First-principles data

When ZrMoO4 (space group Cmmm, orthorhombic) is calculated with DFT-PBEsol (remark: without LO-TO splitting), the maximum zone-center phonon frequency (no LO-TO splitting) is 749 cm-1.
When Pd3Ag2Sn (space group Cmmm, orthorhombic) is calculated with DFT-PBEsol (remark: without LO-TO splitting), the maximum zone-center phonon frequency (no LO-TO splitting) is 197 cm-1.
We ran DFT-PBEsol on TaIrNiZn (space group I-4m2, tetragonal) (remark: without LO-TO splitting) and found that its maximum zone-center phonon frequency (no LO-TO splitting) is 222 cm-1.
When ordered RuGe0.5Si0.5 (space group P21, monoclinic) is calculated with PET-MAD-S 1.6 (machine-learned potential) (remark: without LO-TO splitting), the maximum zone-center phonon frequency (no LO-TO splitting) is 395 cm-1.
We ran DFT-PBEsol on MgLaCuP2 (space group P3m1) (remark: without LO-TO splitting) and found that its maximum zone-center phonon frequency (no LO-TO splitting) is 377 cm-1.
We ran DFT-PBEsol on BaAgSn (space group P213, cubic) (remark: without LO-TO splitting) and found that its maximum zone-center phonon frequency (no LO-TO splitting) is 187 cm-1.
When Al5NP3As (space group Imm2, orthorhombic) is calculated with DFT-PBEsol (remark: without LO-TO splitting), the maximum zone-center phonon frequency (no LO-TO splitting) is 514 cm-1.
We ran EAM (force field) on TaPd3 (space group Pmmn, orthorhombic) (remark: without LO-TO splitting) and found that its maximum zone-center phonon frequency (no LO-TO splitting) is 201 cm-1.